Calculated properties

compound, symmetry, system, functional, remark, result, lab value
YNaSeS, Cm, -, r2SCAN, -, formation energy -2.08 eV/atom, -
NbWS2Se2, Cm, "sheet, 1 layer", PBE+D3(BJ), doubtful, work function 5.76 eV, -
CdSb-type zinc monoantimonide, -, -, MACE-MPA-0 (machine-learned potential), -, formation energy -0.02 eV/atom, formation enthalpy = -3.5 kcal/mol (298 K)
Mn2AlB2 MAB phase, Cmmm, "(100) surface, 10.1 Å film", PBEsol, -, net magnetic moment 0.48 μB/atom, -